First-principles data

compound	space group	case	theory	remark	formation energy E_f [eV]
trigonal Zr8In2C3N3	P-3m1	neutral Zr on the In site, 48 atoms per supercell, pure elements as reference	r²SCAN+D3(BJ)	-	1.6
trigonal B3P2As	P3m1	neutral P vacancy (site 1 of 2), 24 atoms per supercell, pure elements as reference	MACE-MPA-0 (machine-learned potential)	-	3.9
tetragonal BaPtAl6	P4/mmm	neutral H interstitial, 32 atoms per supercell, pure elements as reference	DFT-PBEsol	-	0.0
tetragonal LaPd4Ag2	I4/mmm	neutral Ag on the Pd site, 28 atoms per supercell, pure elements as reference	r²SCAN+SOC	doubtful: it includes the strain energy of another functional's geometry	0.3